Calculated properties

With PET-OMAD-S+D3(BJ) (machine-learned potential), we obtain for trigonal Sn2TiS2Se4 (space group #156) a G_VRH of 26.21 GPa, a VRH Young's modulus of 66.35 GPa, a stiffness matrix element C11 of 119.8 GPa, a stiffness matrix element C12 of 34.37 GPa, a stiffness matrix element C13 of 23.78 GPa and a stiffness matrix element C33 of 55.12 GPa.